Computed values

## alpha-cristobalite SiO₂ (101) surface carrying 4.9 × 10¹⁴ single silanols/cm², band of the bend of OH bonded to Si (mixed with the Si-O stretch of OH bonded to Si; the lower in wavenumber of 2 such; 3 modes per cell) at the reacting site after the step Hf-O-H* + TiCl4 → Hf-O-TiCl3* + HCl (earlier: HfCl4 binds at O-H and loses Cl as HCl, then H2O replaces the grafted group's Cl with OH, releasing HCl (three times)), in-plane cell area of 1.6 nm²
r2SCAN+rVV10 results
remark: such values missed their lab check in r2SCAN+rVV10; the product may have lower forms
minimum harmonic wavenumber among the band's modes: 862 cm-1
harmonic frequency ω of the band's highest-frequency mode: 905 cm-1
harmonic infrared absorption frequency for surface-normal polarisation: 877 cm-1
harmonic frequency for in-plane polarization: 892 cm-1